aluminum arsenide (AlAs) | HSE06@PBE | computed VBM–CBM gap 2.10 eV; vs experiment: band gap = 2.17 eV (300 K)
SiGe (P-6m2) | HSE06 | computed VBM–CBM gap 1.00 eV; vs experiment: Si0.5Ge0.5 (alloy, amorphous): optical gap = 1.43 eV (film, hydrogenated a-Si,Ge:H, about 50 at.% Ge, magnetron sputtered, Tauc plot)
cubic In₄P₃Sb (P4̄3m, cubic) | PBE0 | computed VBM–CBM gap 1.22 eV
trigonal silver aluminum sulfide (AgAlS₂) (P3m1, trigonal), -0.75% [0001] uniaxial strain | GW (G0W0 from PBE) | computed VBM–CBM gap 2.83 eV; vs experiment: unstrained AgAlS2 (chalcopyrite, I-42d): band gap = 3.13 eV
rock-salt rubidium chloride (Fm3̄m, cubic) | PBEsol0 | computed VBM–CBM gap 6.98 eV; vs experiment: band gap = 8.3 eV
trigonal strontium gallium tin hydride SrGaSnH (P3m1, trigonal), +4.5% [0001] uniaxial strain | HSE06@PBE | computed VBM–CBM gap 0.86 eV
cubic lithium iodide (LiI) (Fm3̄m, cubic) | GW (G0W0 from PBE) | computed VBM–CBM gap 6.04 eV; vs experiment: band gap = 6.1 eV (NaCl structure)
trigonal niobium zirconium carbide Nb₂ZrC₃ (P3̄m1, trigonal), at the lattice parameters of Hf₂ZrC₃ | PBEsol | computed VBM–CBM gap 0.00 eV